La4PdPt3P2As2O4 (Fmm2) was studied in DFT (PBEsol) (remark: doubtful: the cell and its end members may not have kept one structure), where its formation energy referenced to the P4mm phases of La2Pd2PAsO2 and La2Pt2PAsO2 equals -5.319 meV per atom.